Calculated properties

Within transition-state theory on r2SCAN+rVV10, the reaction Cl* + H* → HCl(g) (recombinative desorption) with one atom from each of two neighbouring top atoms that aren't dimerised (SiH-Cl and SiH-H) on otherwise H-terminated Ge(001)-(2×1) with a top layer of Si (2.56 nm² cell) (remark: this method missed its lab check on barriers; a lower path may exist) is found to have a base-10 logarithm of the barrier-crossing rate constant in s⁻¹ at 300 °C of -5.2, a base-10 logarithm of the barrier-crossing rate constant in s⁻¹ at 400 °C of -2.5 and a base-10 logarithm of the barrier-crossing rate constant in s⁻¹ at 500 °C of -0.5.
The reaction GeH3* + H* → GeH2* + H2(g) (elimination from an adsorbed fragment; the group's H leaves with the other site's H, and its Ge atom bonds to that site) at two neighbouring rebonded atoms at a step's foot (Si-GeH3 and Si-H) on otherwise hydrogen-covered silicon (001)-(2×1) surface with SB steps in the rebonded configuration (4.73 nm² cell) was studied in transition-state theory on RPBE//r2SCAN+rVV10 (remark: not checked against measurements), where its base-10 logarithm of the barrier-crossing rate constant in s⁻¹ at 400 °C equals -6.3, its base-10 logarithm of the barrier-crossing rate constant in s⁻¹ at 600 °C equals -1.8, its base-10 logarithm of the barrier-crossing rate constant in s⁻¹ at 800 °C equals 1.0 and its base-10 logarithm of the barrier-crossing rate constant in s⁻¹ at 1000 °C equals 2.9.
Within transition-state theory on rev-vdW-DF2//r2SCAN+rVV10, the reaction O-H* + HfCp2Me2 → O-Hf(C5H5)2Me* + CH4 (first ligand exchange) on α-cristobalite SiO2(101) with 4.9 single silanols per nm² (1.63 nm² cell) (remark: r2SCAN+rVV10 missed its lab check on barriers) is found to have a log10 of the rate coefficient in s⁻¹ for crossing the barrier out of the adsorbed state at 100 °C of 7.7, a log10 of the rate coefficient in s⁻¹ for crossing the barrier out of the adsorbed state at 200 °C of 8.6, a log10 of the rate coefficient in s⁻¹ for crossing the barrier out of the adsorbed state at 300 °C of 9.1 and a log10 of the rate coefficient in s⁻¹ for crossing the barrier out of the adsorbed state at 400 °C of 9.5.